DFT results

Task: estimate the DFT (r2SCAN) result for a Si dangling bond (backed by two Si and one O) near the interface of SiO2 on Si(001) (model 3) (0.7 Å into the Si from interface 2, total charge 0, reaction: Si-H + H′2 → Si-H′ + HH′) (remark: one path at one site in one model; the same calculation in HSE06 missed its lab check).
Answer: forward energy barrier 1.46 eV

Q: What does RPBE on rescaled r2SCAN geometries give for F<sub>i</sub> in MoC (molybdenum carbide) [P-6m2, no. 187] (HF and H<sub>2</sub> partial pressures of 1 bar each, compound formation neglected) (remark: not checked against measurements)?
A: The log₁₀ solubility of F (F/host atomic ratio) at 100 °C is -76.9, the log₁₀ solubility of F (F/host atomic ratio) at 400 °C is -44.6 and the log₁₀ solubility of F (F/host atomic ratio) at 800 °C is -29.6.

Task: estimate the RPBE//rev-vdW-DF2 result for Al(CH<sub>3</sub>)Cl* → Al(CH<sub>3</sub>)* + Cl* on the Al-terminated Ni<sub>2</sub>Al<sub>3</sub>(10-11) surface.
Answer: barrier height from the adsorbed reactant to the transition state 0.02 eV

Q: What does ωB97M-V/SMD//B3LYP-D4 with no outer waters give for the aqueous equilibrium [Co(H2O)6]²⁺ + C7H5O2⁻ ⇌ [Co(C7H5O2)(H2O)5]⁺ + H2O (ligand, in any protonation state: benzoate) (remark: this method missed its lab check; the method's mean absolute error on like measurements is 9.3 log units)?
A: The common logarithm of the equilibrium binding constant at 25 °C is 6.4 and the standard Gibbs free energy of reaction at 25 °C is -36.6 kJ mol⁻¹.

Q: What does r2SCAN ΔSCF give for a nearest-neighbor Mg<sub>C</sub>–Mg<sub>C</sub> pair in diamond (C) (charge -2, atom: Mg with 6 C at 1.94 to 2.29 Å and 1 Mg at 2.12 Å, part of the defect) (remark: such values missed their lab check, which had only other elements; one k-point can split like atoms by about 0.3 eV; the frozen core may make Mg's shifts 10 to 20% too large)?
A: The Mg 2p core-level binding energy shift relative to substitutional Mg on the C site in charge state -2 is 1.17 eV, the Mg 2p BE shift due to initial-state effects, relative to the Mg-on-C defect at q = -2 is 1.03 eV and the final-state contribution to the Mg 2p core-level shift relative to Mg on the C site in charge state -2 is 0.14 eV.

Q: What does DFT (r2SCAN) give for an O atom (bonded to 1 In, 1 Ga and 1 Zn; 2.44 Å from the defect) at an O vacancy with one H 2.1 Å away (charge -1; as H on metal; the missing O was bonded to 2 Ga and 1 Zn; the metals nearest to the vacant site are Ga at 1.4 Å, Ga at 1.4 Å, Zn at 2.1 Å, In at 3.1 Å and Zn at 3.1 Å) in a-InGaZnO (In:Ga:Zn = 1:1:2) (remark: such values missed their lab check; a learned potential made the glass; metals trap two of the electrons, and in HSE06 such forms are almost never as stable as charge +1)?
A: The nuclear quadrupole coupling constant C_Q of ¹⁷O is 5.19 MHz and the EFG tensor asymmetry is 0.51.

Task: estimate the hybrid DFT (HSE06) result for Ga on Ge's site next to Si on Ge's site in rutile GeO2 [P42/mnm] (in its lowest form at each charge) (remark: the supercell may bias an open shell's anisotropy; not checked against measurements).
Answer: lowest principal value of the force dipole tensor at defect charge q = 0 (positive when it dilates the crystal) -3.1 eV, median of the three elastic dipole tensor eigenvalues for the defect with charge 0 (positive when the crystal tends to expand) -2.1 eV and largest principal value of the elastic dipole tensor in charge state 0 (positive for lattice expansion) 1.3 eV

Task: estimate the DFT (r2SCAN) result for an O atom (bonded to 4 Zn; to 3 Zn without the defect; 2.68 Å from the defect) at interstitial H (charge -1; as H on metal; nearest metals Zn at 1.7 Å, Zn at 1.7 Å, Zn at 2.2 Å, Zn at 2.8 Å and Zn at 3.4 Å) in amorphous ternary oxide containing gallium and zinc in a mole ratio of 1 to 5 (remark: not checked against measurements; a learned potential made the glass; usually not the lowest form at this charge; without the cell's charged background, about 0.2 eV higher per unit of positive charge; with the core hole its sign may differ).
Answer: O 1s binding energy shift in the initial-state approximation, relative to the O mean in the pristine film -0.48 eV and O 1s binding energy shift in the initial-state approximation, relative to the same atom without the defect 0.00 eV

Q: What does DFT (r2SCAN) give for RuSi (ruthenium silicide) [Pm-3m, no. 221] (under uniaxial tension along [211], all other stress components relaxed) (remark: past the first instability in r2SCAN)?
A: The transverse strain ε<sub>⊥</sub> orthogonal to [01-1] and the load under an applied tensile strain of 22.5% is -4.3 %, the transverse strain ε<sub>⊥</sub> orthogonal to [01-1] and the load under an applied tensile strain of 25% is -4.5 % and the transverse strain ε<sub>⊥</sub> orthogonal to [01-1] and the load under an applied tensile strain of 27.5% is -4.8 %.

Q: What does harmonic transition-state theory on RPBE//rev-vdW-DF2 give for the elementary step CH<sub>3</sub>CH<sub>2</sub>I* → CH<sub>2</sub>CH<sub>2</sub>I* + H* on Rh(111) precovered with 1.9 cyclopentadienyl groups per nm² (1.57 nm² surface supercell) (remark: any barrier to entering the layer is left out; only an estimate, as no saddle converged; further bonds break past the saddle)?
A: The log10 of the probability of reaction per impinging gas molecule at 300 °C, provided the layer does not block it is -13.6.

Task: estimate the optB86b-vdW result for a 4-layer WS<sub>2</sub> slab with the stacking sequence AbA/BaB/AcA/CaC (stacking written from the bottom layer up, anion sites capitalized) (remark: not checked against measurements; this method probably binds layers somewhat too strongly).
Answer: E<sub>b</sub> per interface 25.26 meV/Å²

Task: estimate the r2SCAN+rVV10 result for one Cd atom on free-standing pristine monolayer 1T-TiS2 (at the transition state for passing through).
Answer: out-of-plane distance from the center plane of the sheet 0.17 Å, q<sub>Bader</sub>(Cd) 0.76 e, m<sub>Hirshfeld</sub>(Cd) 0.00 Bohr magnetons, net magnetic moment (spin) 0.01 Bohr magnetons, shortest Cd-S distance 2.39 Å and shortest Cd-Ti distance 2.53 Å